Simulation summary

Formula & Symmetry & Case & Method & Remark & Huang–Rhys factor in charge state +1, starting from the geometry of charge state 0 & 1D effective phonon energy ħΩ, charge +1, +1/0 CCD [meV] & Huang–Rhys factor in charge state 0, starting from the geometry of charge state +1 & 1D effective phonon energy ħΩ, charge 0, +1/0 CCD [meV] & Full width at half maximum of the emission band at 0 K for electron capture at charge +1 [eV] & PL FWHM (0 K, hole capture, initial charge 0) [eV] \\
\hline
α-quartz SiO2 & P3221 & P on Si's site next to P on Si's site, net spin 1 μB at charge +1 and 0 μB at charge 0 & DD-r²SCAN & one charge is never the lowest (negative U); one vibration describes it poorly; such values missed their lab check & 60 & 33 & 91 & 27 & 0.79 & 0.63 \\